Calculated properties

DFT-PBEsol run on RbCsSe (P4_2/mmc) finished: calculated band gap = 1.61 eV
rev-vdW-DF2 run on Y2Ge (R-3m) finished: calculated band gap = 0.00 eV
DFT-HSE06 run on wurtzite zinc(II) selenide, -4.5% biaxial strain in the (10-10) plane finished: calculated band gap = 2.54 eV; vs experiment: unstrained ZnSe (wurtzite, P63mc): band gap 2.8 eV (0 K, direct)
r2SCAN0 run on Zn2Hg2CdSe5 (Imm2) finished: calculated band gap = 1.70 eV
M08-HX run on RbLiSe (P4/nmm) finished: calculated band gap = 4.88 eV
DFT-PBEsol run on SnTi2N (R-3m), on the lattice of Ti2GeN finished: calculated band gap = 0.00 eV
DFT-HSE06 run on ZrHf2Te3H6 (Cm) finished: calculated band gap = 0.67 eV
rVV10 run on Ca2AsPS6 (R3), +1% biaxial strain in the (0001) plane finished: calculated band gap = 2.08 eV